Simulation summary

Within harmonic transition-state theory on RPBE//rev-vdW-DF2, the dissociation of SiH2N(C(CH3)(NCH(CH3)2))(CH(CH3)2)* into iPr-amd* and SiH2* on Si-terminated NiSi2(111) (iPr-amd: N,N'-diisopropylacetamidinate) is found to have a log10 of the forward rate constant in s⁻¹ (200 °C) of 7.5, a log10 of the forward rate constant in s⁻¹ (300 °C) of 8.6, a log10 of the forward rate constant in s⁻¹ (400 °C) of 9.4 and a log10 of the backward rate constant in s⁻¹ (300 °C, per site at unit coverages) of 7.0.
Within harmonic transition-state theory on rev-vdW-DF2, *Al(C2H5)3Cl → *Al(C2H5)3 + *Cl on Al3Ti(110) (Al-terminated) (remark: this method missed its lab check on barriers; only an estimate, as no saddle converged; a reactant or product has no intact minimum; further bonds break past the saddle) is found to have a log10 of the forward rate constant in s⁻¹ (200 °C) of 8.7, a log10 of the forward rate constant in s⁻¹ (300 °C) of 9.5 and a log10 of the forward rate constant in s⁻¹ (400 °C) of 10.1.
Within harmonic transition-state theory on r2SCAN+rVV10//rev-vdW-DF2, the reaction Mo((CH3)3CN)2(N(CH3)2)2* → Mo(CH3C(CH2)(CH3)N)((CH3)3CN)(N(CH3)2)2* + H* on Mo(110) precovered with 9.1 NH per nm² (1.75 nm² surface supercell) (remark: the same calculation in rev-vdW-DF2 missed its lab check on clean surfaces' barriers; it may split as it lands; the layer rearranges into a higher form than its reference, and a lower one may exist; getting through the layer probably has a higher barrier; may be too fast, as any rise to the separated fragments isn't counted) is found to have a log10 of the forward rate constant in s⁻¹ (200 °C) of 7.2, a log10 of the forward rate constant in s⁻¹ (300 °C) of 7.1 and a log10 of the forward rate constant in s⁻¹ (400 °C) of 7.1.
Al(CH3)Cl2* dissociation into AlCl2* and CH3* on W(110) was studied in harmonic transition-state theory on rev-vdW-DF2 (remark: this method missed its lab check on barriers; no saddle, as the path falls straight to the products), where its log10 of the forward rate constant in s⁻¹ (200 °C) equals 9.1, its log10 of the forward rate constant in s⁻¹ (300 °C) equals 9.6, its log10 of the forward rate constant in s⁻¹ (400 °C) equals 9.9 and its log10 of the reaction probability per collision from the gas (300 °C) equals 0.0.